clean Mo(110), surface Mo atom (bonded to 10 Mo, and to N of the adsorbate; 0.1 Å above the adsorbate-free surface's top heavy atom) beside intact adsorbed SiH3(NMe2), adsorbed at a surface density of 0.89 × 10¹⁴ per cm² / r2SCAN ΔSCF on r2SCAN+rVV10 geometries (remark: its lab check passed, but had no case like this; at best metastable, as a reacted form is lower) / core-level Mo 3d5/2 binding energy (from the Fermi level, calibrated to one measured line) 227.84 eV / core-level Mo 3d5/2 binding-energy shift (relative to the substrate's own line) -0.05 eV / initial-state part of the Mo 3d5/2 shift (relative to the substrate's own line) 0.08 eV / final-state (screening) part of the Mo 3d5/2 shift (relative to the substrate's own line) -0.13 eV